Simulation summary

r2SCAN-D4/SMD//B3LYP-D4 run on the aqueous cleavage of the Al-N bond of Al(OH)2(H2O)-NHAl(OH)2(H2O) (a cluster model of AlN) by H2O2 (keeping its O-O bond), 3 further explicit waters, etchant at 1 mol/L, a path on which the metal first binds the new group (remark: this method missed its lab check; includes the metal's uptake of water; the metal may hold too few waters; forms with a further bridge, which can be much lower, were left out) finished: Gibbs energy change ΔG for forming the prereaction complex from the separated reactants at 25 °C = -15.8 kJ mol⁻¹, G(TS1) − G(separated reactants) for Al–O formation at 25 °C = 5.3 kJ mol⁻¹, relative Gibbs energy of intermediate 1 (bond intact, new group other than H2O on the metal center, 25 °C, separated reactants = 0) = -6.1 kJ mol⁻¹, ΔG(TS2, 2 H transfers) vs. separated reactants at 25 °C = -5.3 kJ mol⁻¹, ΔG(separated reactants → Int2) at 25 °C, with the bond still intact and a new ligand other than water on the metal = -4.3 kJ mol⁻¹, Gibbs free energy of TS3 (Al-N bond cleavage and H transfer) relative to the separated reactants at 25 °C = 42.3 kJ mol⁻¹